Computed values

At the LAK level, Cs₂YbBr₃Cl in Immm shows a formation energy referenced to the I4/mmm phases of Cs₂YbCl₄ and Cs₂YbBr₄ of -14.6 meV per atom.

According to hybrid DFT (HSE06), Cs₂YbBrCl₃ in Immm has a formation energy referenced to the I4/mmm phases of Cs₂YbCl₄ and Cs₂YbBr₄ of 18.61 meV per atom.